Simulation summary

Crystal; Symmetry; System; Method; Remark; Result
Rh; Fm-3m, no. 225; (5 3 -1) facet, unreconstructed, vicinal to (110); r2SCAN+rVV10 on rescaled PBEsol geometries; "not checked against measurements; run without spin, though a magnetic state lies lower"; surface formation energy 3.12 J m-2
SiO2(101) surface (α-cristobalite) bearing 4.9 OH/nm² as single silanols; -; "reaction O-SiHMe(OEt)* + O3 → O-SiMe(OEt)(OOOH)* (oxidant's insertion; following O-H* + SiHMe(OEt)2 → O-SiHMe(OEt)* + EtOH; the grafted Si is bonded to one O of the surface), 1.63 nm² cell"; r2SCAN+rVV10; -; "Si-O internuclear distance across the new bond in the optimized product structure 1.69 Å; H-O internuclear distance across the new bond in the optimized product structure 0.98 Å"
amorphous In-Ga-Zn oxide (In:Ga:Zn = 3:1:1); -; "O atom (of a hydroxyl; neighbours Zn at 1.94 Å (which has 4 O), In at 2.29 Å (5 O), In at 2.33 Å (6 O); H at 0.969 Å; 0.97 Å from the defect) at interstitial H (charge +1; as a hydroxyl; nearest metals Zn at 2.3 Å, Zn at 2.5 Å, In at 2.6 Å, In at 2.8 Å and In at 2.8 Å)"; r2SCAN with half a core hole; "such values missed their lab check; a learned potential made the glass; includes a lasting rearrangement of the glass"; "chemical shift of the O K absorption edge onset vs. the same atom with the defect absent 1.61 eV; shift of the intensity-weighted mean energy of the O K-edge absorption vs. the same atom with the defect absent 1.53 eV"
amorphous In-Ga-Zn-O (In:Ga:Zn = 2:1:3); -; "Zn atom (neighbours O at 1.98, 2.16, 2.17, 2.25 and 2.37 Å; H at 1.74 Å; nearest metal Zn at 2.48 Å; 1.74 Å from the defect) at an O vacancy holding one H (charge +1; as H on metal; the missing O was bonded to 1 In, 1 Ga and 2 Zn; nearest metals Zn at 1.8 Å, Zn at 1.9 Å, In at 2.2 Å, Ga at 2.3 Å and Zn at 3.4 Å)"; HSE06 on r2SCAN geometries; "such values missed their lab check; a learned potential made the glass; the sign means little, as η is near 1"; "⁶⁷Zn quadrupolar coupling constant C_Q 9.6 MHz; quadrupolar asymmetry 0.98"
am-InGaZnO4; -; "Zn atom (neighbours O at 1.97, 2.01, 2.16 and 2.18 Å; nearest metal Ga at 2.68 Å; 1.9 Å from the defect) at an O vacancy holding one H (charge 0; as H on metal; the missing O was bonded to 1 In, 1 Ga and 1 Zn; nearest metals Ga at 1.9 Å, Zn at 1.9 Å, In at 2.5 Å, Ga at 2.6 Å and In at 2.9 Å)"; LAK on r2SCAN geometries; "a learned potential made the glass; it may ionize in a larger cell; this form is never the stable one in HSE06"; "l = 0 component of the spin population in the atom's PAW augmentation sphere 0.027 electrons; α minus β p-electron population in the atom's PAW sphere 0.035 electrons; d component of the site-projected spin magnetisation (PAW sphere) 0.015 electrons"
gaseous Mg(vinyl)Cl; -; name: chloro(vinyl)magnesium; G0W0@ωB97X-D3(BJ)//ωB97X-D3(BJ); not checked against measurements; IE of occupied level 8, numbered from the top with degenerate levels merged 23.9 eV
amorphous indium gallium oxide with an atomic In:Ga ratio of 3:1; -; "O vacancy with one H 3.4 Å away (charge 0; as H on metal; the missing O was bonded to 2 In and 1 Ga; the metals nearest to the vacant site are In at 2.0 Å, In at 2.1 Å, In at 3.4 Å, In at 3.5 Å and In at 3.7 Å)"; HSE06 on r2SCAN geometries; "not checked against measurements; a learned potential made the glass; this form is never the stable one in HSE06"; "standard deviation of the complete electron paramagnetic resonance line shape from hyperfine coupling to indium, gallium and hydrogen nuclei 316.3 mT; rms EPR linewidth ΔB_rms (whole pattern, In, Ga and H hyperfine structure, top-contributing nucleus left out) 153.3 mT; spin participation number divided by the number of atoms in the cell (N ≈ 180) 0.037"
F-terminated bixbyite Y2O3(111) (3.1 F nm⁻²); -; ligand transfer F* + SiHCl(CH3)2 → Cl* + SiHF(CH3)2, which hands Cl to a top Y atom (originally bonded to 3 O and 3 F), 1.94 nm² cell; r2SCAN+rVV10; -; "Bader charge of the reacting Y atom in the activated complex 2.24 e; Bader charge of the reacting F atom in the activated complex -0.90 e; Bader charge of the reacting Si atom in the activated complex 2.92 e; Bader charge of the reacting Cl atom in the activated complex -0.76 e"
CHCN on the mixed cobalt/silicon-terminated CoSi2 (110) surface; -; -; rev-vdW-DF2; -; "smallest bond length between C of the adsorbate and Si of the surface 1.94 Å; smallest bond length between C of the adsorbate and Co of the surface 2.15 Å; smallest bond length between N of the adsorbate and Si of the surface 1.88 Å; smallest bond length between N of the adsorbate and Co of the surface 2.09 Å; d(C–H) in the adsorbate 1.09 Å; r(C–C) within the adsorbate 1.36 Å"
amorphous In-Ga-Zn-O (In:Ga:Zn = 1:2:1); -; "O atom (bonded to 3 Ga; 3.35 Å from the defect) at interstitial H (charge -1; as H on metal; nearest metals Zn at 1.6 Å, Ga at 1.8 Å, Ga at 2.6 Å, Ga at 3.2 Å and In at 3.2 Å)"; DFT-r2SCAN; "not checked against measurements; a learned potential made the glass; usually not the lowest form at this charge; includes a lasting rearrangement of the glass; without the cell's charged background, about 0.2 eV higher per unit of positive charge; with the core hole its sign may differ"; "O 1s binding energy shift without final-state effects, relative to the O average in the defect-free film 0.02 eV; initial-state O 1s core-level binding energy shift relative to the same atom in the defect-free structure -0.22 eV"
wurtzite AlN; P63mc; Ge on Al's site next to Ti on Al's site, charge +1, spin 1/2, about Cs symmetry, nucleus: Al with 4 N at 1.85 to 1.94 Å, 3.19 Å from the atom with the most spin, mean of 2 alike; r2SCAN on HSE06 geometries; -; "²⁷Al quadrupolar coupling constant 5.61 MHz; spin-up minus spin-down electron count in the atom's Voronoi cell 0.006 electrons"
pristine monoclinic ZrO2(-111); -; "surface Zr atom (bonded to 6 O, and to Br of the adsorbate; 0.8 Å below the adsorbate-free surface's top heavy atom) beside reacted Br2 (split into Br (on Zr) and Br (on O and Zr)), coverage 0.75 per nm²"; r2SCAN ΔSCF on r2SCAN+rVV10 geometries; "its lab check passed, but had no case like this; other products may be lower; less sure for a transition metal in a compound"; "Zr 3d5/2 CLS relative to the substrate component -0.10 eV; initial-state term of ΔE_B(Zr 3d5/2) relative to the substrate line -0.15 eV; final-state relaxation term in BE(Zr 3d5/2) − BE(substrate Zr 3d5/2) 0.05 eV"
amorphous indium zinc oxide with an atomic In:Zn ratio of 1:2; -; "O atom (bonded to 1 In and 2 Zn; 3.68 Å from the defect) at an O vacancy holding one H (charge -1; as H on metal; the missing O was bonded to 2 In and 2 Zn; nearest metals Zn at 1.9 Å, In at 2.1 Å, In at 2.3 Å, Zn at 2.7 Å and Zn at 3.2 Å)"; DFT-r2SCAN; "such values missed their lab check; a learned potential made the glass; it may ionize in a larger cell; metals trap two of the electrons, and in HSE06 such forms are almost never as stable as charge +1"; "¹⁷O quadrupolar coupling constant C_Q 4.90 MHz; quadrupolar asymmetry 0.11"
hafnon (HfSiO4); -; Be substituting for Si (Be_Si); DD-RSH-CAM; -; "E_ZPL (electron capture, initial charge -1) 5.85 eV; relaxation energy E_rel (electron capture, initial charge -1) 1.70 eV; mean phonon energy E_ph for capture of an electron by the -1 charge state 63 meV; Huang–Rhys factor S (lower bound, electron capture, q = -1) 26.8; classical ΔE_b for nonradiative electron capture at charge -1 2.54 eV; emission peak energy for radiative electron capture in charge state -1 4.15 eV"
GaN; -; Li substituting for Ga (Li_Ga), neutral, 2 unpaired electrons, averaged over directions; HSE06 (partly with r2SCAN force constants) + T-matrix and Boltzmann transport; "the same calculation in r2SCAN missed its lab check; leaves out scattering by the defect's spin or reorientation; the change in the bonds probably reaches beyond the atoms calculated; rough, as it's largely extrapolated to long waves; from a small supercell, whose images affect the defect strongly; rough, as its distortion may be an artifact of one k-point"; lattice thermal conductivity at 300 K for a defect concentration of 1 × 10²¹ cm⁻³ 27.6 W/m-K
amorphous In-Ga-Zn oxide (In:Ga:Zn = 1:4:1); -; "In atom (with a share of the trapped electrons; neighbours O at 2.11, 2.17, 2.24, 2.46 and 2.46 Å; nearest metal Ga at 2.56 Å; 2.75 Å from the defect) at interstitial H (charge -1; as a hydroxyl; nearest metals In at 2.4 Å, Ga at 2.5 Å, Ga at 2.7 Å, In at 2.8 Å and In at 2.8 Å)"; DFT-r2SCAN; "not checked against measurements; a learned potential made the glass; metals trap two of the electrons, and in HSE06 such forms are almost never as stable as charge +1; includes a lasting rearrangement of the glass; without the cell's charged background, about 0.2 eV higher per unit of positive charge; with the core hole its sign may differ"; "In 1s binding energy shift without final-state effects, relative to the In average in the defect-free film -0.01 eV; initial-state In 1s core-level binding energy shift relative to the same atom in the defect-free structure -0.23 eV"